First-principles data

an O vacancy in amorphous In-Ga-Zn oxide (In:Ga:Zn = 2:1:2), 161-atom sample no. 6
functional: HSE06 + transition-state theory with r2SCAN prefactors
remark: a learned potential made the glass; not checked against measurements; the highest saddle's energy is only estimated; corrected for the glass's own relaxation
activation energy of the defect's diffusivity (charge +2, 100 to 400 °C): 1.62 eV
log10 of the diffusivity's Arrhenius prefactor in cm²/s (charge +2, 100 to 400 °C): -2.1

H interstitial in amorphous In-Ga-O (In:Ga = 1:5), N = 180 atoms, sample 5
functional: DD-PBE0 + transition-state theory with r2SCAN prefactors
remark: a learned potential made the glass; the activation energy is too high, to judge by measurements
activation energy of the defect's diffusivity (charge +1, 100 to 400 °C): 1.28 eV
log10 of the diffusivity's Arrhenius prefactor in cm²/s (charge +1, 100 to 400 °C): -1.1

O-site vacancy in 1:2 In:Zn amorphous oxide (cation atomic ratio), averaged over samples
functional: DD-PBE0 + transition-state theory with r2SCAN prefactors
remark: a learned potential made the glass; not checked against measurements
activation energy of the defect's diffusivity (charge +2, 100 to 400 °C): 1.19 eV

O-site vacancy in amorphous quaternary In–Ga–Zn–O, In:Ga:Zn = 4:1:1, N = 174 atoms, sample 4
functional: HSE06 (relaxed in HSE06) + transition-state theory with r2SCAN prefactors
remark: a learned potential made the glass; not checked against measurements; corrected for the glass's own relaxation
activation energy of the defect's diffusivity (charge +2, 100 to 400 °C): 1.57 eV
log10 of the diffusivity's Arrhenius prefactor in cm²/s (charge +2, 100 to 400 °C): -0.2

O-site vacancy in 1:5 In:Zn amorphous oxide (cation atomic ratio), N = 150 atoms, sample 2
functional: HSE06 + transition-state theory with r2SCAN prefactors
remark: a learned potential made the glass; not checked against measurements; a lower path may be missing
activation energy of the defect's diffusivity (charge +2, 100 to 400 °C): 1.77 eV
log10 of the diffusivity's Arrhenius prefactor in cm²/s (charge +2, 100 to 400 °C): -0.3

H interstitial in amorphous Ga-Zn-O (Ga:Zn = 2:1), N = 168 atoms, sample 3
functional: HSE06 (relaxed in HSE06) + transition-state theory with r2SCAN prefactors
remark: a learned potential made the glass; the activation energy is too high, to judge by measurements
activation energy of the defect's diffusivity (charge +1, 100 to 400 °C): 1.28 eV
log10 of the diffusivity's Arrhenius prefactor in cm²/s (charge +1, 100 to 400 °C): -1.7

hydrogen interstitial defect in amorphous In-Ga-Zn oxide of metal composition In:Ga:Zn = 5:1:6, N = 162 atoms, sample 1
functional: HSE06 + transition-state theory with r2SCAN prefactors
remark: a learned potential made the glass; the activation energy is too high, to judge by measurements
activation energy of the defect's diffusivity (charge +1, 100 to 400 °C): 1.10 eV
log10 of the diffusivity's Arrhenius prefactor in cm²/s (charge +1, 100 to 400 °C): -1.2

O-site vacancy in amorphous quaternary In–Ga–Zn–O, In:Ga:Zn = 1:1:2, averaged over samples
functional: DD-PBE0 + transition-state theory with r2SCAN prefactors
remark: a learned potential made the glass; not checked against measurements
activation energy of the defect's diffusivity (charge +2, 100 to 400 °C): 1.25 eV